Computed values

Task: estimate the LDA result for Ge1 O4 Ti1 (No. 216) (remark: doubtful: the cell and its end members may not have kept one structure).
Answer: E_mix (ref. TiO2 and GeO2, both Fd-3m) -52.72 meV/atom